Task: estimate the DFT-r2SCAN result for an In atom (bonded to 5 O; 1.83 Å from the defect) at an O vacancy (charge +2; the missing O was bonded to 3 In and 1 Zn; nearest metals In at 1.8 Å, Zn at 2.2 Å, In at 2.4 Å, In at 2.6 Å and Zn at 3.3 Å) in amorphous InGaZnO4 (cooled at 270 K/ps) (remark: not checked against measurements; a learned potential made the glass; includes a lasting rearrangement of the glass; without the cell's charged background, about 0.2 eV higher per unit of positive charge; with the core hole its sign may differ).
Answer: initial-state In 1s core-level shift (CLS) from the mean In binding energy in the defect-free film 0.76 eV and initial-state ΔBE(In 1s) vs. the same atom without the defect 0.70 eV